Simulation summary

Task: estimate the HSE06 result for the fluorine-on-oxygen substitutional defect in Ga₂O₃ (amorphous) (at the oxygen site whose three bonds to gallium measured 1.86, 1.86 and 1.91 Å before defect formation) (remark: a learned potential made the glass; not checked against measurements; one site in one model).
Answer: Fermi level, counted upwards from the conduction band minimum, at which the ion takes two electrons and parts into a neutral O vacancy and a distant ion (charge +1) -0.31 eV

Q: What does PBEsol on r2SCAN+rVV10 geometries give for a free-standing (101) film of 8 cation layers cut from polar orthorhombic (Pca21) ZrO2 (polar axis c, with 3 H2O taken up on each face per 37 Å² cell) (remark: not checked against measurements; includes the effect of the field from its faces' net charge; it may have no barrier to the lower form; only metastable)?
A: The excess energy per surface area (mean of both faces, relative to the crystal and free H2O at 0 K) is -0.050 J/m² and the energy relative to the bulk monoclinic (P21/c) phase and free H2O at 0 K is 37.8 meV per cation.

Q: What does r2SCAN give for the (Li(Ga)–B(Ga)) defect complex in wurtzite GaN (P6₃mc, No. 186) (total magnetization (μB): 1 for q = +1, 0 for q = 0, metastable minimum for q = 0) (remark: the same atoms are lower as another defect; the spin is unsure)?
A: The mass-weighted displacement ΔQ between the charge states (+1/0) is 3.76 amu^½ Å and the largest displacement of an atom between the charge states (+1/0) is 0.44 Å.

Q: What does r2SCAN give for an O atom (bonded to 1 In and 3 Zn at 1.91 to 2.19 Å) in indium zinc oxide (amorphous, 1 In per 1 Zn) (melt-quench model no. 7, without defects) (remark: such values missed their lab check; a learned potential made the glass)?
A: The quadrupole coupling C_Q of ¹⁷O is -2.66 MHz and the field-gradient asymmetry η is 0.68.